Simulation summary

[r²SCANh] SrGa2As2O (Pmn21, No. 31): electronic part of the relative permittivity (εel) = 7.34, min. optical phonon freq. (Γ point) = 52 cm⁻¹, highest zone-centre phonon wavenumber with the longitudinal-optical (LO) correction = 615 cm⁻¹
[HSEsol] chalcopyrite CdSiAs2 (I-42d): electronic part of the relative permittivity (εel) = 10.68, min. optical phonon freq. (Γ point) = 52 cm⁻¹, highest zone-centre phonon wavenumber with the longitudinal-optical (LO) correction = 417 cm⁻¹ [experimental value: electronic permittivity 11.6 (in the basal plane)]
[r²SCAN+U] TiV2O7 (Pa-3, No. 205): electronic part of the relative permittivity (εel) = 4.74
[r2SCAN] RbLuF4 (Cmcm): electronic part of the relative permittivity (εel) = 1.97, min. optical phonon freq. (Γ point) = 25 cm⁻¹, highest zone-centre phonon wavenumber with the longitudinal-optical (LO) correction = 544 cm⁻¹
[r²SCANh] BeZnP4 (P41, No. 76): electronic part of the relative permittivity (εel) = 8.26, min. optical phonon freq. (Γ point) = 71 cm⁻¹, highest zone-centre phonon wavenumber with the longitudinal-optical (LO) correction = 594 cm⁻¹
[r2SCAN] InSb2Se4Cl (C2/m, No. 12): electronic part of the relative permittivity (εel) = 10.70
[r²SCANh] YTiTaO6 (P-3): electronic part of the relative permittivity (εel) = 4.37, min. optical phonon freq. (Γ point) = 31 cm⁻¹, highest zone-centre phonon wavenumber with the longitudinal-optical (LO) correction = 776 cm⁻¹
[r2SCAN] BeSiP2 (Pna21): electronic part of the relative permittivity (εel) = 8.77, min. optical phonon freq. (Γ point) = 84 cm⁻¹, highest zone-centre phonon wavenumber with the longitudinal-optical (LO) correction = 614 cm⁻¹, average frequency ω_avg of the polar lattice vibrations = 473 cm⁻¹
[HSE06] Pb2HfTiO6 (R3m): electronic part of the relative permittivity (εel) = 5.62, min. optical phonon freq. (Γ point) = 35 cm⁻¹, highest zone-centre phonon wavenumber with the longitudinal-optical (LO) correction = 821 cm⁻¹
[r²SCANh] Zn2I5Cl (C2/c, No. 15): electronic part of the relative permittivity (εel) = 4.03, min. optical phonon freq. (Γ point) = 19 cm⁻¹, highest zone-centre phonon wavenumber with the longitudinal-optical (LO) correction = 286 cm⁻¹
[r²SCANh] Rb4Hf4Ge3O16 (P1, No. 1): electronic part of the relative permittivity (εel) = 2.46, min. optical phonon freq. (Γ point) = 23 cm⁻¹, highest zone-centre phonon wavenumber with the longitudinal-optical (LO) correction = 862 cm⁻¹
[r²SCAN+U] WMoO6 (P-1, No. 2): electronic part of the relative permittivity (εel) = 5.26, min. optical phonon freq. (Γ point) = 57 cm⁻¹, highest zone-centre phonon wavenumber with the longitudinal-optical (LO) correction = 1052 cm⁻¹, lowest polar phonon frequency = 74 cm⁻¹, static birefringence Δn(0) = 7.81